First-principles data

r2SCAN predicts that LaMg (Fd-3m) has a total magnetic moment per atom of 0.48 μB per atom.
r2SCAN predicts that manganese tetrafluoride (I41md) has a total magnetic moment per atom of 0.60 μB per atom.
PBEsol predicts that CaRh2As2 (P3221) has a total magnetic moment per atom of 0.00 μB per atom.
r2SCAN+U gives MnFeVO5 (C2/c) a total magnetic moment per atom of 0.00 μB per atom.
PBE gives YOs2P2 (I4/mmm) a total magnetic moment per atom of 0.00 μB per atom.
r2SCAN predicts that Ba(IO3)2 (C2/c) has a total magnetic moment per atom of 0.00 μB per atom.
r2SCAN gives Rb2NiF5 (P4/mmm) (remark: the magnetic order is undecided) a total magnetic moment per atom of 0.00 μB per atom.
r2SCAN gives inverse perovskite Ti3AlN a total magnetic moment per atom of 0.00 μB per atom.
r2SCAN gives ordered Hf0.4Zr0.6N (R3m) a total magnetic moment per atom of 0.00 μB per atom.
PBE predicts that MgSn2 (Immm) has a total magnetic moment per atom of 0.00 μB per atom.
r2SCAN+U predicts that CaMn3V4O12 (C2/m) has a total magnetic moment per atom of 0.95 μB per atom.
HSE06 predicts that LiMn2AgAs2 (P4222) has a total magnetic moment per atom of 0.00 μB per atom.